ordered Mg$_{0.5}$Zn$_{0.5}$O (space group Cm, No. 8) (Cm order with 50% unlike pairs) was studied in GGA-PBEsol, where its energy relative to the Cm order with 56% unlike pairs equals 0.481 meV/atom. PbSiGe2 (space group Cm) (P1 order with 50% unlike pairs) was studied in r²SCAN, where its formation energy equals 0.2 eV/atom. ordered In₀.₂₅Ga₀.₂₅Al₀.₅N (space group Pm, #6) (-0.75% uniaxial strain along [100]) was studied in GGA-PBEsol, where its energy relative to the unstrained cell equals 0.652 meV/atom and its uniaxial stress, positive in tension equals -2.227 GPa. Within PET-OMat-S (machine-learned potential), BN (space group Fm-3m) (remark: doubtful: it includes the strain energy of another functional's geometry) is found to have an energy relative to the P63/mmc structure of 1823 meV/atom.